DFT results

| crystal | space group | system | theory | remark | computed highest occupied to lowest unoccupied eigenvalue gap [eV] |
|---|---|---|---|---|---|
| MnFe2Al | I4/mmm, no. 139 | - | AM05 | - | 0.000 |
| Sn3Si13 | Cm, no. 8 | neutral Sn antisite on the Si site (site 3 of 13), supercell size: 48 atoms | LDA | - | 0.000 |
| SbTe | P-3m1 | S substituting for Te (site 2 of 3), 1 in 24 | optB88-vdW | - | 0.000 |
| CdPbO3 | R-3 | - | optB88-vdW | - | 0.000 |
| Sn2Pt3SSe9 | P3m1, no. 156 | neutral Se monovacancy (site 3 of 9), supercell size: 45 atoms | r2SCAN+D3(BJ) | - | 0.000 |
| In3AlAs2Sb2 | P1 | neutral Sb vacancy (next to 1 Al and 3 In), 32-atom cell | r2SCAN+D4 | - | 0.098 |
| Ta6NbVC4 | P3m1, no. 156 | neutral C monovacancy (site 2 of 4), supercell size: 48 atoms | r²SCAN | doubtful: the moment doesn't fit the electron count, so bands are partly filled on this k-mesh | 0.000 |
| β-KSiH3 | - | substitutional Ga on the Si site, 1 out of 8 | PBEsol | - | 0.208 |
| BaCuBi | P63/mmc, no. 194 | substitutional Ge on the Bi site, 1 out of 8 | PBEsol | - | 0.000 |
| GeSb4S7 | P21/m, no. 11 | substitutional P on the S site (site 6 of 7), 1 out of 28 | vdW-DF2 | - | 0.000 |
| Zr3Au2Al | Fd-3m, no. 227 | - | r2SCANh | - | 0.000 |
| Ga6Al2NP7 | Cm, no. 8 | neutral Al monovacancy (site 2 of 2), supercell size: 48 atoms | r²SCAN | - | 0.000 |